| Crystal | Symmetry | Functional | Result |
|---|---|---|---|
| C9H27Ge4 | #148 | HSE06 hybrid DFT | calculated Eg 5.1 eV |
| ZnAuPtNb | #99 | r2SCAN meta-GGA | Zn 3d orbital occupancy per atom 10; centroid of the occupied Zn 3d PDOS (EF = 0) -7.78 eV |
| CuP2O6 | #15 | r2SCAN meta-GGA | linear pressure coefficient of Eg -66.3 meV/GPa; calculated dE_g/d ln V 3.18 eV; calculated direct band gap deformation potential ∂Eg,dir/∂ln V 3.18 eV; log-log slope of magnetic moment versus volume 0.04; K 48.0 GPa |
| C16H24Mn3N22O10 | #2 | r2SCAN+rVV10 | N 2p orbital occupancy per atom 3.1; occupied N 2p band center relative to the valence band maximum -5.65 eV; H 1s orbital occupancy per atom 0.5; occupied H 1s band center relative to the valence band maximum -7.86 eV |
| Dy4Po3S4 | #12 | r2SCAN+rVV10 | distance between the nearest dysprosium and sulfur atoms 2.67 Å; dNN(Po–Po) 3.01 Å; distance between the nearest dysprosium and polonium atoms 3.16 Å |
| CuLu2CsS4 | #63 | r2SCAN meta-GGA | energy separation between the two highest valence bands 0.00 eV |
| Co2FeV2 | #36 | r2SCAN meta-GGA | dNN(Co–Co) 2.40 Å; distance between the nearest vanadium and cobalt atoms 2.40 Å; distance between the nearest vanadium and iron atoms 2.40 Å |
| Ca4Au3Ga | Pmm2 | r2SCAN meta-GGA | L* value 78; CIELAB a* 5; b* (CIELAB color) 14; C* value in CIELAB color space 15 |